Computed values

An O atom (bonded to 1 Ga and 2 Zn; 3.96 Å from the defect) at an O vacancy holding one H (charge +1; as H on metal; the missing O was bonded to 2 In and 2 Zn; nearest metals In at 2.0 Å, Zn at 2.2 Å, Zn at 2.2 Å, In at 2.6 Å and Zn at 3.2 Å) in amorphous InGaZnO4 was studied in LAK on r2SCAN geometries (remark: such values missed their lab check; a learned potential made the glass), where its quadrupole coupling C_Q of ¹⁷O equals 3.00 MHz.